Calculated properties

Formula; Symmetry; System; Functional; Remark; Result
Nb2GaC MAX phase; P63/mmc; Mo substituting for Nb, 1 in 16; r2SCAN; -; "lattice constant a 3.137 Å; lattice constant c 13.49 Å; mean distance from the doped site to its 3 nearest neighbours 2.145 Å; change in volume per atom -0.500 %"
InGa4AsSb4; Cm; -; PET-MAD-S 1.6 (machine-learned potential); -; "shear modulus (Hill average) 29.14 GPa; Young's modulus (Hill average) 72.90 GPa; Poisson's ratio (Hill average) 0.251; Vickers hardness (empirical estimate) 4.400 GPa; longitudinal speed of sound in a polycrystal 3.982 km/s; transverse speed of sound in a polycrystal 2.296 km/s"
Ga₉ZnMg₂; #123; Sn dopant on a Mg site, 1 out of 4; PBEsol; -; "lattice constant c 12.41 Å; mean distance from the doped site to its 12 nearest neighbours 3.063 Å; change in volume per atom 2.817 %"
Ga₃IrY₂; #194; -; PBEsol; -; calculated band gap 0.00 eV
GaRh₂YSi; #129; Zr dopant on an Y site, 1 out of 8; HSE06; doubtful; substitution energy 0.67 eV
Cu₂Ag₇; #2; (001) surface plane, 12.0 Å thick layer; HSE06; doubtful: it includes the strain energy of another functional's geometry; surface energy 1.02 J/m²
gallium monoxide (GaO); #71; (010) surface plane, 6.0 Å thick layer; r2SCAN; -; surface energy 0.63 J/m²
Fe2AgAl3; P4/mmm; (101) surface, 10.9 Å film; PBEsol; -; surface energy 1.97 J/m²
RhIr₂Fe; #119; (100) surface plane, 7.5 Å thick layer; optB88-vdW; -; work function 4.99 eV
Na4UO5; I4/m; neutral Na interstitial, 40-atom cell; r2SCAN; -; "net spin moment of the cell 1 μB; largest spin moment on one atom 0.288 μB"
titanium tritelluride (TiTe₃); #11; -; r2SCAN+D3(BJ); -; density of states within about 0.4 eV of the Fermi level 0.335 states/eV per atom
Ta₂Ru₂C₃; #2; -; PBEsol; -; density of states within about 0.4 eV of the Fermi level 0.389 states/eV per atom
Bi₃Sc₅O₄S₈; #44; -; rev-vdW-DF2; -; volume 19.0 Å³ per atom
AlZnYLa; #216; neutral La vacancy, supercell size: 32 atoms, reference: pure elements; BLYP; doubtful: it includes the strain energy of another functional's geometry; formation energy 1.23 eV
Ag₄CaP₂; #136; -; r2SCAN; -; density of states within about 0.4 eV of the Fermi level 0.138 states/eV per atom
Hf2ZrS4Se2; P1; -; HSE06+D3(BJ); -; "calculated widest gap near the Fermi level 1.244 eV; calculated gap between filled and empty levels 1.244 eV"
BaTiBi3; P63/mmc; -; HSE06; -; density of states within about 0.4 eV of the Fermi level 0.484 states/eV per atom
PtCs₄O₄; #87; (001) surface plane, 8.8 Å thick layer; HSE06; doubtful: this k-mesh is coarse for a metal; electron affinity 2.10 eV
Mo₅Nb₄Ti; #123; (110) surface plane, 6.8 Å thick layer; PBEsol; -; surface energy 2.81 J/m²
zinc orthotitanate (Zn₂TiO₄); #95; Sc dopant on a Ti site, 1 out of 4; vdW-DF2; doubtful: it includes the strain energy of another functional's geometry; substitution energy 1.06 eV
Nb₂CSi; #194; -; r2SCAN; -; density of states within about 0.2 eV of the Fermi level 0.326 states/eV per atom
RhIr₃; #139; (100) surface plane, 3.8 Å thick layer; r2SCAN; -; work function 5.56 eV
SnPdTeSe₃; #4; -; HSE06; doubtful: it includes the strain energy of another functional's geometry; formation energy -0.23 eV per atom
platinum (Pt); #225; substitutional Nb, 3.7% Nb substitution; MS1; -; density of states within about 0.4 eV of the Fermi level 1.229 states/eV per atom
ordered In₀.₁₂₅Ga₀.₈₇₅P; #160; C dopant on a P site (site 3 of 8), 1 out of 24; HSE06; -; "calculated widest gap near the Fermi level 1.884 eV; calculated gap between filled and empty levels 0.000 eV"
Na5NpO6; C2/m; -; PBE0-1/3; -; "calculated widest gap near the Fermi level 4.983 eV; calculated gap between filled and empty levels 4.983 eV"
Al₈NbPt₆; #8; pair in the close arrangement; r2SCAN+SOC; doubtful: it includes the strain energy of another functional's geometry; interaction energy of the pair (negative for attraction) -0.615 eV
RhPO₅; #15; -; r2SCAN; -; "lattice constant a 6.500 Å; lattice constant b 8.070 Å; lattice constant c 6.960 Å"
Sn₂Ti₆O; #225; (111) surface plane, 9.5 Å thick layer; r2SCAN; -; surface energy 1.69 J/m²
D019 Ti3Sn; P63/mmc; -; HSE06; -; calculated band gap 0.00 eV
Co₆Ru; #148; (101̄1) surface plane, 8.3 Å thick layer; r2SCAN; -; magnetic moment 1.86 μB per atom
HfTi2Ga2; P4/mbm; Hg substituting for Ga, 12.5% Hg; r2SCAN+SOC; doubtful: the cells may differ in a second way, such as a distortion that only some of them made, so their differences needn't come from the stated change; density of states within about 0.4 eV of the Fermi level 0.962 states/eV per atom